r²SCAN run on Sr2AgAu4Ga3 [P-4m2] finished: plasma frequency ω_p = 5.22 eV, v_F,rms = 7.60 ×10⁵ m/s, ρλ = 14.3 ×10⁻¹⁶ Ω m², minimum plasma frequency = 4.50 eV, maximum Drude plasma frequency = 5.55 eV, best-axis ρλ = 12.1 ×10⁻¹⁶ Ω m²
r²SCAN run on tetragonal intermetallic Y2MgAg5 [I4/mmm, no. 139] finished: plasma frequency ω_p = 4.57 eV, v_F,rms = 6.04 ×10⁵ m/s, ρλ = 15.4 ×10⁻¹⁶ Ω m², minimum plasma frequency = 4.04 eV, maximum Drude plasma frequency = 4.82 eV, best-axis ρλ = 14.2 ×10⁻¹⁶ Ω m²
r²SCAN+rVV10 run on orthorhombic Y4AlTe3 (yttrium aluminum telluride) [Cmmm, no. 65] finished: plasma frequency ω_p = 3.36 eV, v_F,rms = 5.55 ×10⁵ m/s, ρλ = 25.7 ×10⁻¹⁶ Ω m², minimum plasma frequency = 3.07 eV, maximum Drude plasma frequency = 3.50 eV, best-axis ρλ = 23.3 ×10⁻¹⁶ Ω m²
r²SCAN run on tetragonal intermetallic FeNi2Pt6 [P42/mnm, no. 136] finished: plasma frequency ω_p = 4.64 eV, v_F,rms = 4.46 ×10⁵ m/s, ρλ = 11.3 ×10⁻¹⁶ Ω m², minimum plasma frequency = 4.46 eV, maximum Drude plasma frequency = 4.73 eV, best-axis ρλ = 11.0 ×10⁻¹⁶ Ω m²
r²SCAN run on orthorhombic intermetallic FePd5Pt6 [Immm, no. 71] finished: plasma frequency ω_p = 5.03 eV, v_F,rms = 3.80 ×10⁵ m/s, ρλ = 9.23 ×10⁻¹⁶ Ω m², minimum plasma frequency = 4.79 eV, maximum Drude plasma frequency = 5.30 eV, best-axis ρλ = 8.32 ×10⁻¹⁶ Ω m²
r²SCAN run on cubic intermetallic YMgPdZn [F-43m, no. 216] finished: plasma frequency ω_p = 5.87 eV, v_F,rms = 6.78 ×10⁵ m/s, ρλ = 10.1 ×10⁻¹⁶ Ω m²
r²SCAN run on monoclinic Ti6CP2 [C2/m, no. 12] finished: plasma frequency ω_p = 3.00 eV, v_F,rms = 2.65 ×10⁵ m/s, ρλ = 15.3 ×10⁻¹⁶ Ω m², minimum plasma frequency = 2.11 eV, maximum Drude plasma frequency = 4.04 eV, best-axis ρλ = 8.51 ×10⁻¹⁶ Ω m²
r²SCAN+rVV10 run on monoclinic TaSeBr [C2/m, no. 12] finished: plasma frequency ω_p = 1.68 eV, v_F,rms = 2.89 ×10⁵ m/s, ρλ = 54.3 ×10⁻¹⁶ Ω m², minimum plasma frequency = 0.96 eV, maximum Drude plasma frequency = 2.42 eV, best-axis ρλ = 29.5 ×10⁻¹⁶ Ω m²
r²SCAN run on orthorhombic intermetallic Ti12Al3Sn [Pmmm, no. 47] finished: plasma frequency ω_p = 2.83 eV, v_F,rms = 2.20 ×10⁵ m/s, ρλ = 15.4 ×10⁻¹⁶ Ω m², minimum plasma frequency = 2.64 eV, maximum Drude plasma frequency = 2.92 eV, best-axis ρλ = 14.5 ×10⁻¹⁶ Ω m²
r²SCAN run on tetragonal BaAg6Si2 (barium silver silicide) [P4/mmm, no. 123] finished: plasma frequency ω_p = 4.91 eV, v_F,rms = 8.23 ×10⁵ m/s, ρλ = 17.3 ×10⁻¹⁶ Ω m², minimum plasma frequency = 4.88 eV, maximum Drude plasma frequency = 4.93 eV, best-axis ρλ = 17.0 ×10⁻¹⁶ Ω m²
r²SCAN run on hexagonal Sc6FeS2 (scandium iron sulfide) [P-62m, no. 189] finished: plasma frequency ω_p = 1.93 eV, v_F,rms = 1.79 ×10⁵ m/s, ρλ = 27.0 ×10⁻¹⁶ Ω m², minimum plasma frequency = 1.34 eV, maximum Drude plasma frequency = 2.76 eV, best-axis ρλ = 14.1 ×10⁻¹⁶ Ω m²
r²SCAN run on orthorhombic ordered Nb3In0.25Ga0.75 [Pmmm, no. 47] finished: plasma frequency ω_p = 3.17 eV, v_F,rms = 2.16 ×10⁵ m/s, ρλ = 11.8 ×10⁻¹⁶ Ω m², minimum plasma frequency = 3.07 eV, maximum Drude plasma frequency = 3.26 eV, best-axis ρλ = 11.3 ×10⁻¹⁶ Ω m²